We ran PBEsol ΔSCF on r2SCAN+rVV10 geometries on a Si atom (in CH3Cl2Si; bonded to C and 2 Cl, and to O of the surface) of reacted SiMeCl3 (split into CH3Cl2Si (on O) and Cl (on Hf)) on amorphous HfO2 with a surface OH density of 6.7 nm⁻² (surface coverage 0.84 nm⁻²) (remark: not checked against measurements; one small patch, and a learned potential made the glass; other products may be lower) and found that its core-level Si 2p3/2 binding-energy shift (relative to Si bonded to C and 3 Cl in gaseous SiMeCl3) is -1.91 eV. When a Si atom (in C8H23OSb2Si2; bonded to 3 C and Sb; one of 2 alike) of the adsorbed product of the step O-Sb(OEt)2* + Sb(SiMe3)3 → O-Sb(OEt)(Sb(SiMe3)2)* + SiMe3(OEt) (earlier: Sb(OEt)3 binds at O-H and loses OEt as EtOH) on α-cristobalite SiO2(101) surface with 4.9 single silanol groups per nm² (surface coverage 0.61 nm⁻²) is calculated with r2SCAN ΔSCF on r2SCAN+rVV10 geometries (remark: not checked against measurements; the product may have lower forms; less sure, as electrons probably drifted into a level that the hole pulls down), the core-level Si 2p3/2 binding-energy shift (relative to Si bonded to 3 C and Sb in gaseous Sb(SiMe3)3) is 0.36 eV and the final-state (screening) part of the Si 2p3/2 shift (relative to Si bonded to 3 C and Sb in gaseous Sb(SiMe3)3) is -0.52 eV.